First-principles data

Calculations on diffusion of the C_O-V_O complex in ZrO2 (zirconium(IV) oxide) in P21/c (monoclinic, neutral charge state) with HSE yield a migration barrier (along [0 1 0]) of 2.53 eV and a top of the highest hop in which the guest moves of 2.53 eV.

With HSE, we obtain for chlorine hopping between interstitial positions in ZnS (zinc monosulfide) (zinc-blende, 1+ charge state) (remark: In earlier runs, with structures that HSE06 relaxed itself, its barrier was 0.89 eV, so r2SCAN's may not suit this or the later methods; this method missed its lab check) a migration barrier (in all three dimensions) of 0.73 eV.

Calculations on a (11-20)-oriented Ca3CoRhO6 surface in R-3c (2 Ca termination above 2 O) with r²SCAN yield a tensile surface stress averaged over directions of 0.9 N/m.

Calculations on a (010)-oriented Mg2Cu surface in Fddd (half a plane of Mg2Cu2 termination above Mg) with r²SCAN yield a surface energy of 1.16 J/m2.

With r2SCAN+rVV10, we obtain for NiPd2Te6 in P-31m a volume of 23.9 Å³/atom.

With r²SCAN, we obtain for a (001)-oriented GeSi3 surface in P-4m2 (Ge termination above Si, from the bulk band edges) an ionization energy of 4.93 eV.

Calculations on a phosphorus vacancy in 3C-gallium monophosphide with r2SCAN with HSE06 band edges (remark: further charges may be stable) yield a unpaired electrons (charge +1) of 0.00, a unpaired electrons (charge 0) of 1, a unpaired electrons (charge -1) of 0.00, a unpaired electrons (charge -2) of 1 and a unpaired electrons (charge -3) of 0.00.

Calculations on CaGa2As2 in P63/mmc with r2SCAN with HSE06 band edges yield a p type limit above valence band of -1.17 eV and a n type limit below conduction band of 0.27 eV.